Simulation summary

tetragonal YLuV2O8 (space group I-4m2) / DFT-PBEsol (remark: without LO-TO splitting) / highest phonon wavenumber at q = 0 (without LO–TO splitting) 906 1/cm